Computed values

Task: estimate the PBEsol result for the (010) surface of lanthanum aluminum silicide (La3Al3Si) (space group Imm2) (11.0 Å film).
Answer: work function Φ 3.31 eV

Q: What does BEEF-vdW give for MnFe2Co2 intermetallic (space group P-1)?
A: The net magnetic moment μ is 2.15 μB/atom.

Q: What does r2SCAN+SOC give for a neutral C interstitial in hafnium aluminum nitride (Hf5Al2N3) (space group R-3m) (40-atom cell, from the pure elements) (remark: doubtful: it includes the strain energy of another functional's geometry)?
A: The E_form is 0.73 eV.

Task: estimate the HSE06 result for the (110) surface of HfPdAgIn intermetallic (space group F-43m) (9.3 Å film) (remark: doubtful: it includes the strain energy of another functional's geometry).
Answer: γ_surf 1.41 J m⁻²

Task: estimate the HSE06 result for the (10-10) surface of lithium ytterbium copper phosphide (LiYbCu2P2) (space group P-3m1) (3.4 Å film).
Answer: calculated band gap E_g 0.00 eV

Q: What does r2SCAN+rVV10 give for a nanosheet of PbGe2Br6 (space group C2/m) (1 layer)?
A: The cleavage energy E_cl is 0.19 J m⁻².

Q: What does r²SCAN give for the (11-20) surface of MgZnIn intermetallic (space group P-6m2) (13.9 Å film)?
A: The work function Φ is 4.13 eV.

Task: estimate the HSE06 result for the (010) surface of uranium rhenium boride (UReB4) (space group Cmmm) (4.6 Å film) (remark: doubtful: it includes the strain energy of another functional's geometry).
Answer: γ_surf 3.00 J m⁻²

Q: What does r2SCAN+D3(BJ) give for a neutral vacant S site (site 3 of 6) in Hf3ZrS6Se2 (space group P3m1) (48-atom cell, from the pure elements)?
A: The E_form is 4.69 eV.

Task: estimate the LDA result for PdCu4 (space group I4/m).
Answer: density of states N(E) averaged over approximately E_F ± 0.4 eV 0.332 states/eV per atom

Task: estimate the r²SCAN result for a neutral vacant In site in Mg3Au2In intermetallic (space group Pmc21) (24-atom cell, from the pure elements).
Answer: E_form 0.73 eV

Task: estimate the PBEsol result for Co2Pd2Ni5 intermetallic (space group C2/m).
Answer: atomic volume 11.4 A^3/atom

Task: estimate the HSE06 result for a (11-20)-oriented Ga3BN2P2 surface (space group P3m1) (8.3 Å film).
Answer: calculated E_g^dir 1.573 eV

Task: estimate the PBEsol result for the (100) surface of rubidium sodium oxide (RbNaO) (space group P4/nmm) (10.1 Å film).
Answer: calculated E_g^dir 1.075 eV

Task: estimate the r²SCAN result for a (10-10)-oriented MgPb3S2Se2 surface (space group R-3m) (3.6 Å film).
Answer: VBM depth below vacuum 4.60 eV

Task: estimate the HSE06 result for a (100)-oriented GeSc2Te4 surface (space group I-4m2) (11.6 Å film).
Answer: calculated E_g^dir 1.219 eV

Q: What does HISS give for a (100)-oriented Sc4SbTe3 surface (space group I4/mmm) (8.7 Å film)?
A: The calculated band gap E_g is 0.00 eV.

Q: What does HSE12s give for the (0001) surface of TaIr3 intermetallic (space group R-3m) (17.8 Å film)?
A: The work function Φ is 5.53 eV.

Q: What does PBEsol give for FeNi4Al (space group C2/m)?
A: The atomic volume is 10.9 A^3/atom.

Q: What does HSE06 give for a (101)-oriented rutile IrO2 surface (5.2 Å film) (remark: doubtful: it includes the strain energy of another functional's geometry)?
A: The γ_surf is 1.90 J m⁻².

Task: estimate the HSE06 result for barium platinum arsenide (BaPt2As) (space group Fddd).
Answer: density of states N(E) averaged over approximately E_F ± 0.4 eV 0.263 states/eV per atom

Task: estimate the PBEsol result for the (110) surface of TiRhCoSn intermetallic (space group F-43m) (6.5 Å film) (remark: not the ground state).
Answer: calculated band gap E_g 0.00 eV

Q: What does PBEsol give for In replacing Pd in K2PdF3Cl (space group Amm2) (1 in 4)?
A: The substitution energy is -1.87 eV.

Q: What does r²SCAN give for a (110) film of ScHf3Pt2 (about 8 Å thick (on the ordered crystal's own axes), with Ti for the outermost Sc) (remark: doubtful)?
A: The work function Φ is 3.65 eV.